Calculated properties

- Sc-Cd-Sn compound ScCd<sub>2</sub>Sn (space group P4/mmm, no. 123): r2SCAN meta-GGA intraband plasma frequency 5.29 eV, Fermi velocity v<sub>F</sub> (rms) 8.59 ×10⁵ m/s, product of electrical resistivity ρ and carrier mean free path λ 15.8 ×10⁻¹⁶ Ω m², minimum unscreened plasma frequency 4.80 eV, ω<sub>p</sub>,max 5.52 eV, best-axis ρλ 14.7 ×10⁻¹⁶ Ω m²
- LaPd<sub>2</sub>SnSb (lanthanum palladium tin antimonide) (space group P4/nmm, no. 129): r2SCAN meta-GGA perceptual lightness L* 76, color coordinate a* -2, b* 13, CIELAB chroma C* 13
- Zr3Sb5 (space group P-4n2), 121Sb Mössbauer spectrum: r2SCAN meta-GGA average isomer shift relative to InSb -0.17 mm/s
- SrAgAs (strontium silver arsenide) (space group I4<sub>1</sub>md, no. 109): r2SCAN+rVV10 R(450 nm) 44 %, R(550 nm) 47 %, R(633 nm) 43 %, R(650 nm) 42 %
- K<sub>2</sub>CePuO<sub>4</sub> (potassium cerium plutonium oxide) (space group P2/m, no. 10): r2SCAN+U electron effective mass m<sub>e</sub>* at 4° from a 5.9 mₑ, electron effective mass along b 8.6 mₑ, electron mass 4° off the ab-plane normal 46 mₑ
- SrNpO<sub>4</sub> (strontium neptunium oxide) (space group C2/m, no. 12): r2SCAN meta-GGA Np spin moment magnitude (with SOC) 0.89 Bohr magnetons, net spin magnetic moment including spin–orbit interaction 0.94 μB per formula unit
- Pt<sub>2</sub>IrSe<sub>6</sub> (platinum iridium selenide) (space group C2/m, no. 12): r2SCAN+rVV10 density of states at the Fermi energy 0.31 per eV per atom
- rhombohedral Sb<sub>2</sub>Te<sub>3</sub> (space group R-3m, no. 166): HSE06 hybrid DFT computed smallest valence-to-conduction band separation at the same k-point 0.43 eV, computed band gap with SOC 0.00 eV; vs lab value: band gap = 0.3 eV (rhombohedral)
- Rb2Sc2ZrTe6 (space group C2/m): HSE06 hybrid DFT computed band gap 1.02 eV
- MgNi<sub>5</sub>As<sub>2</sub> (magnesium nickel arsenide) (space group Immm, no. 71): r2SCAN meta-GGA hyperbolic window width 0.00 eV, average interband ε₂ between 800 and 2500 nm 42
- W3CrB4 (space group Imm2): r2SCAN meta-GGA mean atomic volume 10.0 A^3/atom
- Ni-Rh-Ir compound Ni<sub>4</sub>Rh<sub>3</sub>Ir (space group C2/m, no. 12): r2SCAN meta-GGA per-atom electron population of the occupied Ni(3d) states 8.7, nickel 3d band centre (filled states only, Fermi level at zero) -2.34 eV, per-atom electron population of the occupied Rh(4d) states 8.3, rhodium 4d band centre (filled states only, Fermi level at zero) -3.02 eV, per-atom electron population of the occupied Ir(5d) states 8.0, iridium 5d band centre (filled states only, Fermi level at zero) -3.37 eV